{"formula": "hydroxylated anatase TiO2(001) at a terminal OH coverage of 4.7 nm⁻²", "case": "Cl atom (in Cl3Ti; bonded to Ti, and to Ti of the surface) of the adsorbed product of the step O-H* + TiCl4 → O-TiCl3* + HCl, coverage = 0.78/nm2", "xc": "r2SCAN on r2SCAN+rVV10 geometries", "remark": "the real surface's full reconstruction is left out; the product may have lower forms", "core-hole-induced increase in the adsorbate's Bader electron count (overestimates CT)": 0.28}